Calculated properties

Within PET-OMAD-S+D3(BJ) (machine-learned potential), Hf₂SnSSe₅ (P3m1) (uniaxially strained by +0.8% along [112̄0]) is found to have a lowest optical phonon at the zone centre (negative if imaginary) of 25.30 cm⁻¹. Within PBEsol, CuIn (P6₃/mmc) (uniaxially strained by -1.5% along [11̄00]) is found to have a lowest optical phonon at the zone centre (negative if imaginary) of 107.9 cm⁻¹. Within LDA+U, RbBTiO₄ (F4̄3m) is found to have a calculated band gap of 4.15 eV. AgPd3Al3 (Imm2) was studied in r2SCAN, where its formation energy equals -0.62 eV per atom.